Within transition-state theory on optB88-vdW//r2SCAN+rVV10 (no better than guessing on published processes), the initial uptake of (cyclopentadienyl)tris(dimethylamido)hafnium after the inhibitor 2,2,6,6-tetramethyl-3,5-heptanedione (enol) (100 Pa; a full layer wherever it stays) on bare Ru(0001) versus amorphous HfO2 with 6.7 OH per nm² (precursor at 10 Pa) (remark: r2SCAN+rVV10 missed its lab check on sticking probabilities; first steps on ideal surfaces, not a film's selectivity; one patch of a glass that a learned potential made; this approach missed its lab check on selectivity; uptake on Ru(0001) is rough) is found to have a log10 of the uptake rate on Ru(0001) over that on HfO2 (150 °C) of 26.3 and a log10 of the uptake rate on Ru(0001) over that on HfO2 (250 °C) of 21.3.